Simulation summary

Al$_{5}$La$_{3}$O$_{12}$ garnet, temperature: 600 by Boltzmann equation in PET-MAD, on a structure that the potential relaxed and DFT didn't => direction-averaged lattice thermal conductivity at 600 K from the phonon BTE with a machine-learning interatomic potential 4.12 W/mK, phonon thermal conductivity in the direction of highest conductivity at 600 K from Boltzmann transport calculations with an ML potential 4.12 W/mK, smallest principal value of the MLIP-based BTE lattice thermal conductivity tensor at 600 K 4.12 W/mK, lattice thermal conductivity anisotropy ratio κ$_{max}$/κ$_{min}$ at 600 K (BTE, machine-learned potential) 1.00, MLIP-BTE average κ$_{lat}$ at 600 K with no isotope scattering 4.12 W/mK, avg. phonon linewidth/frequency (600 K, BTE, ML potential) 3.24 %
tetragonal V$_{2}$Mg$_{2}$BaO$_{8}$ in I4$_{1}$/acd, temperature: 600 by Boltzmann equation in PET-MAD, on a structure that the potential relaxed and DFT didn't => direction-averaged lattice thermal conductivity at 600 K from the phonon BTE with a machine-learning interatomic potential 1.95 W/mK, phonon thermal conductivity in the direction of highest conductivity at 600 K from Boltzmann transport calculations with an ML potential 2.63 W/mK, smallest principal value of the MLIP-based BTE lattice thermal conductivity tensor at 600 K 1.61 W/mK, lattice thermal conductivity anisotropy ratio κ$_{max}$/κ$_{min}$ at 600 K (BTE, machine-learned potential) 1.63, MLIP-BTE average κ$_{lat}$ at 600 K with no isotope scattering 1.95 W/mK, avg. phonon linewidth/frequency (600 K, BTE, ML potential) 4.14 %